DFT results

| compound | case | functional | remark | result |
|---|---|---|---|---|
| a-HfO$_{2}$ slab with 6.7 surface OH per nm² | reaction Hf(NO3)4 → Hf(NO3)3* + NO3* at a full inhibitor layer of acetic acid (bound by AcOH + OH* → C2H3O2* + H2O; 6.7 per nm²), 1.19 nm² of surface per supercell | ωB97M-V//r²SCAN+rVV10 | not checked against measurements; a surface atom is drawn up, over an unknown barrier; one patch of a glass that a learned potential made | ΔE, separated reactants → adsorbed products 0.41 eV |
| bare TiN(100) | reaction Ru(EtCp)2 → C14H17Ru* + H* (by C-H scission, on the surface's metal atoms; Ru(EtCp)2 = bis(ethylcyclopentadienyl)ruthenium) at a full inhibitor layer of 1-octanethiol (bound by OctSH → C8H17S* + ½ H2; 5.6 per nm²), 1.78 nm² cell, gas at 10 Pa | transition-state theory on rev-vdW-DF2//r²SCAN+rVV10 | not checked against measurements; from a constrained structure, not a true saddle; with estimated vibrations | log10 γ (γ = reaction probability per collision) at 250 °C -70.3 |
| clean ruthenium (0001) surface | reaction Ru(EtCp)2 → C14H17Ru* + H* (by C-H scission; Ru(EtCp)2 = bis(ethylcyclopentadienyl)ruthenium) at a full inhibitor layer of benzoic acid (bound by PhCOOH → C7H5O2* + ½ H2; 1.9 per nm²), less one molecule per cell,, 1.57 nm² of surface per supercell | r²SCAN+rVV10 | not checked against measurements; no path to this product was searched; the inhibitors move aside, over an unknown barrier | ΔE, separated reactants → adsorbed products -3.47 eV |
| clean tungsten (110) surface | reaction Hf(NMe2)4 → C8H23HfN4* + H* (by C-H scission; Hf(NMe2)4 = tetrakis(dimethylamido)hafnium) at a full inhibitor layer of butyltrihydroxysilane (bound by Si(nBu)(OH)3 → SiC4H11O3* + ½ H2; 5.4 per nm²), less one molecule per cell,, 1.48 nm² of surface per supercell | rev-vdW-DF2//r²SCAN+rVV10 | not checked against measurements; from a constrained structure, not a true saddle; the reference layer relaxed to a lower form | E$_{TS}$ − E(separated reactants) 4.84 eV; activation barrier from the adsorbed state 5.37 eV; change in transition-state energy due to the inhibitor (inhibited − uninhibited, most favorable site on each) 7.88 eV |
| clean copper (111) surface | reaction C3H7O* → C3H7* + O* at a full inhibitor layer of isopropanol (bound by iPrOH → C3H7O* + ½ H2; 3.4 per nm²), 1.48 nm² of surface per supercell | RPBE//r²SCAN+rVV10 | r2SCAN+rVV10 missed its lab check on layers' densities and losses | kinetic barrier 1.84 eV |
| a-SiO$_{2}$ slab with 4.1 surface OH per nm² | reaction O-[C3H9Si]* + Mn(iPr-amd)2 → O-Mn(iPr-amd)* + [C3H9Si]iPr-amd (Mn(iPr-amd)2 = bis(N,N'-diisopropylacetamidinato)manganese) at a full inhibitor layer of (dimethylamino)trimethylsilane (bound by SiMe3(NMe2) + H* → SiC3H9* + C2H7N; 2.8 per nm²), less one molecule per cell,, 1.45 nm² periodic slab, gas held at 10 Pa | transition-state theory on rev-vdW-DF2//r²SCAN+rVV10 | not checked against measurements; a higher saddle may lie on the way; an unconfirmed saddle; crowded by its periodic images; one patch of a glass that a learned potential made; the slab has a lower form; with estimated vibrations | log₁₀ of the net reaction rate per surface site (s⁻¹) at 150 °C, side reactions ignored -33.6; log₁₀ of the net reaction rate per surface site (s⁻¹) at 250 °C, side reactions ignored -28.3; log₁₀ of the net reaction rate per surface site (s⁻¹) at 350 °C, side reactions ignored -24.7 |
| bare TaN(100) (cubic, distorted) | bis(acetylacetonato)dioxomolybdenum adsorbed, 1.54 nm² of surface per supercell | r²SCAN+rVV10 | a structure isn't fully relaxed; crowded by its periodic images; the adsorbed molecule has a nearly broken bond; the ideal slab's distortion is peculiar to this cell | shift in the slab cell's dipole moment caused by adsorption (positive end towards vacuum counted as positive) -0.05 e Å; work-function shift on adsorption -0.11 eV; ΔE$_{ZPE}$ of adsorption 0.02 eV; adsorption entropy ΔS$_{ads}$ at 250 °C and 1 bar, harmonic approximation -302 J/(mol K) |
| amorphous MoO$_{3}$ with 4.1 OH/nm² (model of the native oxide on Mo) | reaction O-H* + Ru(tmm)(CO)3 → O-Ru(CO)3(tmm·H)* (Ru(tmm)(CO)3 = tricarbonyl(trimethylenemethane)ruthenium) at a full inhibitor layer of bis(dimethylamino)dimethylsilane (bound by SiMe2(NMe2)2 + H* → SiC4H12N* + C2H7N; 2.0 per nm²), 1.46 nm² periodic slab, gas held at 10 Pa | transition-state theory on r²SCAN+rVV10 | not checked against measurements; a structure isn't fully relaxed; from a constrained structure, not a true saddle; one patch of a glass that a learned potential made; the product can fall back, so it assumes a further step that takes 1 s; with estimated vibrations | log₁₀ of the net reaction rate per surface site (s⁻¹) at 150 °C, side reactions ignored -13.6; log₁₀ of the net reaction rate per surface site (s⁻¹) at 250 °C, side reactions ignored -13.6; log₁₀ of the net reaction rate per surface site (s⁻¹) at 350 °C, side reactions ignored -13.5 |